amorphous In-Ga-Zn-O (In:Ga:Zn = 2:1:3), O atom (neighbours Zn at 1.89 Å (which has 3 O), Ga at 1.90 Å (5 O), In at 2.12 Å (6 O)), defect-free, quenched sample 7, 1 eV broadening, energy scale calibrated to ZnO's measured peak by r2SCAN with half a core hole (remark: such values missed their lab check; a learned potential made the glass) => O K-edge XANES peak energy (peak 5 of 5) 546.4 eV
amorphous In-Ga mixed oxide with a molar In-to-Ga ratio of 1:5, O atom (neighbours Ga at 1.77 Å (which has 4 O), Ga at 1.82 Å (3 O); 2.96 Å from the defect) at an O vacancy (charge 0; the missing O was bonded to 3 Ga; nearest metals Ga at 1.5 Å, Ga at 1.5 Å, Ga at 3.4 Å, Ga at 3.7 Å and Ga at 3.7 Å), 1 eV broadening, energy scale calibrated to ZnO's measured peak by r2SCAN with half a core hole (remark: such values missed their lab check; a learned potential made the glass; includes a lasting rearrangement of the glass) => O K-edge XANES peak energy (peak 5 of 5) 546.3 eV
amorphous InGaZnO4 of low density (5.53 g/cm³), O atom (neighbours In at 2.01 Å (which has 5 O), In at 2.08 Å (5 O), In at 2.59 Å (6 O)), defect-free, quenched sample 4, 1 eV broadening, energy scale calibrated to ZnO's measured peak by LAK with a full core hole on r2SCAN geometries (remark: such values missed their lab check; a learned potential made the glass) => O K-edge XANES peak energy (peak 5 of 5) 545.8 eV
amorphous In-Ga-Zn-O (In:Ga:Zn = 3:1:1), O atom (neighbours Ga at 1.87 Å (which has 4 O), In at 2.18 Å (5 O), In at 2.26 Å (3 O), In at 2.34 Å (6 O); 2.45 Å from the defect) at an O vacancy (charge 0; the missing O was bonded to 2 In and 1 Ga; nearest metals In at 1.4 Å, Ga at 1.8 Å, In at 2.9 Å, In at 3.3 Å and Zn at 3.5 Å), 1 eV broadening, energy scale calibrated to ZnO's measured peak by LAK with a full core hole on r2SCAN geometries (remark: such values missed their lab check; a learned potential made the glass; includes a lasting rearrangement of the glass) => O K-edge XANES peak energy (peak 5 of 5) 546.4 eV
amorphous In-Zn mixed oxide with a molar In-to-Zn ratio of 1:2, O atom (neighbours Zn at 1.99 Å (which has 3 O), Zn at 2.01 Å (4 O), In at 2.14 Å (5 O), In at 2.19 Å (6 O); 3.48 Å from the defect) at an O vacancy (charge +2; the missing O was bonded to 2 In and 1 Zn; nearest metals In at 2.1 Å, Zn at 2.2 Å, In at 2.3 Å, Zn at 2.6 Å and Zn at 3.2 Å), 1 eV broadening, energy scale calibrated to ZnO's measured peak by LAK with a full core hole on r2SCAN geometries (remark: such values missed their lab check; a learned potential made the glass) => O K-edge XANES peak energy (peak 5 of 5) 545.1 eV